Simulation summary

Within r2SCAN+rVV10, one Ir adatom on strained Cu(110) (εxx = εyy = +3%) (remark: the adatom is metastable, as it's lower once it enters or rearranges the surface) is found to have a place-exchange energy with a surface atom of -0.701 eV.
Within r2SCAN+rVV10, a single adatom of Co on Mo(110) with one quarter of its top-layer sites taken by Si (remark: functionals disagree on its spin; the added element's arrangement is assumed) is found to have a place-exchange energy with a surface atom of -0.210 eV.
a single adatom of Mo on W(110) with one quarter of its top-layer sites taken by Sn was studied in r2SCAN+rVV10 (remark: the added element's arrangement is assumed), where its place-exchange energy with a surface atom equals -1.927 eV.